{"formula": "Mg2GeBi", "sg": "R3m, No. 160", "xc": "r2SCAN+rVV10", "interband contribution to ε2 at 0.5 eV": 7.4, "interband contribution to ε2 at 0.75 eV": 11, "interband contribution to ε2 at 1 eV": 16, "interband contribution to ε2 at 1.25 eV": 15, "interband contribution to ε2 at 1.5 eV": 12, "interband contribution to ε2 at 2 eV": 13}